DFT results

Compound & Symmetry & System & Method & Remark & Result \\
\hline
zinc-blende GaAs & F-43m & Si_{i} defect, 1E20 defects/cc, defect charge +2, free-carrier scattering off & PBEsol (partly with r2SCAN force constants) + T-matrix and Boltzmann transport & the same calculation in r2SCAN missed its lab check on dopants that give free carriers; the defect's scattering is probably a little low; from a small supercell, whose images affect the defect strongly & κL (300 K, massless defect, IFC perturbation only) 24.9 W/mK \\
BN & F-43m & Ge on B's site, charge +1, no free-carrier scattering, 1e20 defects/cm³ & r2SCAN + T-matrix and Boltzmann transport & this method missed its lab check on dopants that give free carriers; the defect's scattering is probably a little low & phonon thermal conductivity at 300 K with mean free paths limited to 20 nm by boundary scattering 56.5 W/mK; phonon thermal conductivity at 300 K with mean free paths limited to 100 nm by boundary scattering 136 W/mK; phonon thermal conductivity at 300 K with mean free paths limited to 1000 nm by boundary scattering 229 W/mK \\